DFT results

intermetallic FeCo3Ni3 [R3m] was studied in MACE-MPA-0 (machine-learned potential), where its bulk elastic modulus equals 192 GPa.
Within MACE-MPA-0 (machine-learned potential), Li2CdSiSe2Te2 [Fmm2] is found to have a bulk elastic modulus of 28 GPa.
MgRh2S4 [Fd-3m] (on the lattice of MnRh2S4) was studied in vdW-DF2, where its bulk elastic modulus equals 99 GPa.
Within SevenNet-0 (machine-learned potential), CdMg4O5 (cadmium magnesium oxide) [I4/mmm] is found to have a bulk elastic modulus of 154 GPa.
intermetallic ZrIr2Pt [P4/mmm] was studied in PET-OMAD-S (machine-learned potential), where its bulk elastic modulus equals 260 GPa.
Ba2TaGeO6 [P4/mmm] (constrained to the Ba2TaSnO6 lattice) was studied in r²SCAN, where its bulk elastic modulus equals 100 GPa.
Within r²SCAN, PbSi3 (lead silicide) [P-4m2] is found to have a bulk elastic modulus of 70 GPa.
Within PET-OMat-S (machine-learned potential), MnGe2 (manganese germanide) [I4/mmm] is found to have a bulk elastic modulus of 144 GPa.
Within SevenNet-l3i5 (machine-learned potential), intermetallic AuAg4 [I4/m] is found to have a bulk elastic modulus of 102 GPa.
InAl5As3P3 [P3m1] was studied in PBEsol, where its bulk elastic modulus equals 76 GPa.
Within PET-MAD-S 1.6 (machine-learned potential), SrSnF6 (strontium tin fluoride) [R-3] (remark: doubtful: it relaxed to a cell whose proportions differ from the given one's by over 8%) is found to have a bulk elastic modulus of 6 GPa.
Within HSE06, ScSi [Pnma] is found to have a bulk elastic modulus of 110 GPa.